K2WMo2ReO12 (space group P4/mmm); r²SCAN; magnetic moment: 0.00 μB per atom
Sc₂IrPt (space group P4/mmm); r²SCAN; magnetic moment: 0.00 μB per atom
ZnP₂N₄ (space group R3̄); r²SCAN; magnetic moment: 0.00 μB per atom
Zn₂Ga₉AlSiAs₂Te₁₁Se₂ (space group P1); r2SCAN+rVV10; magnetic moment: 0.00 μB per atom